Computed values

compound  space group  case  functional  mean linear thermal expansion from 300 K to 800 K in dynamics under a universal potential [10⁻⁶/K]
Ga2SnTe  I-42d  temperature: 800  PET-MAD, by classical dynamics  11.1